First-principles data

crystal	symmetry	case	theory	result	observed
B20 manganese monosilicide	P213, no. 198	-	r²SCAN	net magnetic moment μ 0.98 μ_B/atom	saturation moment per atom 0.2 μB (below Curie temperature)
CuAl2-type NiTa2	-	-	GGA-PBE	average DOS within approximately ±0.2 eV of the Fermi level 0.971 states/eV per atom	-
K3NiO4Pd	Cmcm, no. 63	-	PBE+U	highest spin moment of any atom 1.030 μB	-
LaNdO3	P3m1, no. 156	-	GGA-PBEsol	net magnetic moment μ 0.60 μ_B/atom	-
AlLaO6SnTi	F-43m, no. 216	-	HSE06	calculated VBM–CBM gap 3.04 eV	-
MnO4V	P21/c, no. 14	-	rSCAN	net magnetic moment μ 0.67 μ_B/atom	-
NbO8Ta2V	Cmm2, no. 35	biaxial ε∥ = -1%, (001) plane	GGA-PBEsol	net magnetic moment μ 0.27 μ_B/atom	-
sodium selenide	P63/mmc, no. 194	-	PBE+D4	elastic tensor component C33 31.45 GPa; elastic tensor component C44 16.15 GPa	-